DFT results

## AuPd (space group R-3m, no. 166)
vdW-DF-cx results
atomic volume: 16 A^3/atom

## TiMnCu2S2Se2 (space group Fmm2, no. 42)
HSE results
remark: not the ground state
max. atomic spin moment m_s: 4.468 Bohr magnetons

## CuAg7 (space group Fmmm, no. 69)
r²SCAN+D3(BJ)-ATM results
enthalpy of formation: 0.1 eV/atom

## MoW3S3Se5 (space group P3m1, no. 156), +1% biaxial strain parallel to (0001)
r²SCAN+D3(BJ) results
min. optical phonon freq. at Γ (imag. as negative): 16.43 cm^-1

## RuCu2 (space group Cmcm)
MACE-MPA-0 (machine-learned potential) results
enthalpy of formation: 0.2 eV/atom

## Mo2WS2Se4 (space group Cm, no. 8)
PET-MAD-S 1.6+D3(BJ) (machine-learned potential) results
min. optical phonon freq. at Γ (imag. as negative): 94.15 cm^-1

## B3 BeS
HSE06+BSE results
binding energy E_bind of the lowest momentum-direct exciton: 0.413 eV
optical gap (lowest bright exciton): 6.365 eV
589 nm refractive index with excitonic contributions included: 2.454

## ordered Mg0.8Zn0.2O (space group Immm, no. 71), at 6 gigapascals
TM results
atomic volume: 9 A^3/atom